Simulation summary

Crystal  System  Theory  Remark  Result
prereaction adduct in the vapor-phase silylation TaF5 + SiH2Cl2 → Ta(SiHCl2)F4 + HF  calculated as a singlet  ωB97X-D3(BJ)  -  relative entropy at 298 K and 1 bar (vs. separated reactants) -146.1 J/(mol K); Ta···Cl separation in the additional bonding contact between the reactants 2.73 Å; Mayer bond order of the additional Ta–Cl bond between the two reactants 0.31; net Hirshfeld charge on the first reactant moiety -0.19 e
post-reaction complex for the gas-phase ligand metathesis WCl5 + SiH(CH3)3 → WHCl4 + SiCl(CH3)3  multiplicity = 2  ωB97X-D3(BJ)  -  relative entropy at 298 K and 1 bar (vs. separated reactants) -158.0 J/(mol K); net Hirshfeld charge on the first reactant moiety -0.18 e; integrated spin density on the atoms of reactant 1 1.01
reactant complex (RC) for HfI4 + SiF(OSiH3)3 → HfFI3 + SiI(OSiH3)3 in the gas phase  singlet; second reactant: a molecular model of a fluoride; surface modeled: silica  ωB97X-D3(BJ)  -  relative entropy at 298 K and 1 bar (vs. separated reactants) -208.7 J/(mol K); Hf···O separation in the additional bonding contact between the reactants 2.34 Å; Mayer bond order of the additional Hf–O bond between the two reactants 0.27; net Hirshfeld charge on the first reactant moiety -0.14 e
product complex of the gas-phase reaction Ti(N(CH3)2)4 + cyclo[NHSiH2NHSiH2] → Ti(cyclo[NSiH2NHSiH2])(N(CH3)2)3 + HN(CH3)2  singlet; second reactant: a molecular model of a silazane ring of two Si; surface modeled: silicon nitride  ωB97X-D3(BJ)  a structure keeps a stray imaginary mode  relative entropy at 298 K and 1 bar (vs. separated reactants) -218.0 J/(mol K)
the reactant complex of the gas-phase silylation CuCl + SiHCl3 → Cu(SiCl3) + HCl  singlet  ωB97X-D3(BJ)  -  relative entropy at 298 K and 1 bar (vs. separated reactants) -129.0 J/(mol K); Cu···Cl separation in the additional bonding contact between the reactants 2.22 Å; Mayer bond order of the additional Cu–Cl bond between the two reactants 0.48; net Hirshfeld charge on the first reactant moiety -0.18 e
post-reaction complex for the gas-phase ligand metathesis SiH2I2 + Al(CH3)3 → SiHI2CH3 + AlH(CH3)2  calculated as a singlet  ωB97X-D3(BJ)  -  relative entropy at 298 K and 1 bar (vs. separated reactants) -163.3 J/(mol K); I···Al separation in the additional bonding contact between the reactants 2.85 Å; Mayer bond order of the additional I–Al bond between the two reactants 0.33; net Hirshfeld charge on the first reactant moiety 0.07 e
the reactant complex of the gas-phase insertion SiH3N(CH3)2 + SiH2 → CH3N(CH3)SiH2SiH3  singlet  ωB97X-D3(BJ)  -  relative entropy at 298 K and 1 bar (vs. separated reactants) -168.0 J/(mol K); N···Si separation in the additional bonding contact between the reactants 2.01 Å; Mayer bond order of the additional N–Si bond between the two reactants 0.60; net Hirshfeld charge on the first reactant moiety 0.29 e
reactant-side complex (gas-phase ligand exchange, BBr3 + SiH3N(CH3)2 → BBr2N(CH3)2 + SiH3Br)  calculated as a singlet  ωB97X-D3(BJ)  -  relative entropy at 298 K and 1 bar (vs. separated reactants) -196.2 J/(mol K); net Hirshfeld charge on the first reactant moiety -0.33 e